Calculated properties

Compound  Space group  System  Functional  Remark  Isotropic ¹⁷O HFCC [MHz]  Anisotropic ¹⁷O hyperfine coupling constant b (A∥ = a + 2b) [MHz]  e²qQ/h for ¹⁷O [MHz]  Atomic spin population (Voronoi partitioning) [electrons]
beta-Ga₂O₃  -  C replacing O complexed with the H interstitial, charge 0, spin 1/2, on the O site with 3 Ga at a mean 1.91 Å, about Cs symmetry, nucleus: O with 3 Ga at 1.84 to 1.94 Å, 3.0 Å from the atom with the most spin, mean of 2 alike  DD-PBE0 on HSE06 geometries  this charge is never the stable one  -7.13  -2.68  6.71  0.014
monoclinic HfO₂  P2₁/c  F replacing O complexed with the F interstitial, charge -1, spin 1/2, on the O site with 3 Hf at a mean 2.08 Å, about C1 symmetry, nucleus: O with 4 Hf at 2.12 to 2.30 Å, 2.12 Å from the atom with the most spin  DD-PBE0 on HSE06 geometries  -  -2.90  -5.57  0.29  0.078
rutile SnO2  P42/mnm  vacancy of Sn, charge -1, spin 1/2, about C1 symmetry, nucleus: O with 1 O at 1.31 Å and 2 Sn at 2.25 to 2.26 Å, 1.31 Å from the atom with the most spin  DD-PBE0 on HSE06 geometries  the state is in doubt  -39.0  -61.8  -13.7  0.342
monoclinic InGaZnO₄  P2/m  Hf replacing In complexed with interstitial O, Ga and Zn ordered in rows, charge 0, spin 1/2, on the In site with 6 O at a mean 2.19 Å, about Cs symmetry, nucleus: O with 1 O at 2.02 Å, 1 Zn at 2.07 Å, 1 Hf at 2.08 Å and 1 In at 2.08 Å, part of the defect and with the most spin, mean of 2 alike  DD-PBE0 on HSE06 geometries  this charge is never the stable one  -63.7  -82.0  -5.47  0.488